Calculated properties

Task: estimate the CAM-B3LYP result for Al2SeSCl2 (Pm, #6).
Answer: optical absorption threshold at 10 per micron 8.267 eV, power reflection coefficient at 589 nm 8.027 %, n(589 nm) 1.791, extinction coefficient k at 589 nm 0.000, n(193 nm) 2.036 and extinction coefficient k at 193 nm 0.000